α-Al2O3 (R-3c): calculated and measured properties

Static dielectric constant
- calculated, revPBE: 11.3
- calculated, revPBE+D3: 10.3
- calculated, PBE+D3: 10.5
- calculated, HSEsol: 9.71
- calculated, HSE06: 10
- calculated, PBE0: 10
- calculated, LDA: 9.717
- calculated, BLYP: 11.5
- calculated, r2SCAN0: 9.52
- calculated, PBEsol: 10.19
- calculated, r2SCAN: 9.9
- calculated, PBE: 10.79
- calculated, HSE06+D3: 9.54
- calculated, r2SCANh: 9.76
- lab: 9.4 (hexagonal)
- lab: 9.6 (α, 298 K, 99% alumina ceramic)
- lab: 10 (α, ceramic)
- lab: 9.8 (α, corundum)

Debye temperature
- calculated, r2SCAN: 1040 K
- calculated, vdW-DF-cx: 1008 K
- calculated, PBE: 980 K
- calculated, BLYP: 961 K
- calculated, rev-vdW-DF2: 1003 K
- calculated, HSE06+D3: 1059 K
- calculated, revPBE: 964 K
- calculated, SCAN: 1049 K
- calculated, HSE06: 1037 K
- calculated, PBEsol: 1002 K
- calculated, LDA: 1029 K
- calculated, revTPSS: 1008 K
- calculated, PBE0: 1036 K
- calculated, r2SCAN+rVV10: 1043 K
- lab: 1034 K (corundum)

Longitudinal speed of sound
- calculated, LDA: 10.8 km/s
- calculated, PBE: 10.5 km/s
- calculated, PBE+D3: 10.6 km/s
- calculated, r2SCAN: 10.9 km/s
- calculated, MS2: 10.9 km/s
- calculated, BEEF-vdW: 10.5 km/s
- calculated, PBEsol: 10.6 km/s
- calculated, r2SCAN+rVV10: 10.97 km/s
- calculated, SevenNet-l3i5 (machine-learned potential): 10.39 km/s
- calculated, vdW-DF2: 10.4 km/s
- calculated, AM05: 10.6 km/s
- calculated, rev-vdW-DF2: 10.6 km/s
- calculated, SCAN: 11 km/s
- calculated, revPBE: 10.4 km/s
- lab: 10.84 km/s (corundum, isotropic polycrystalline average)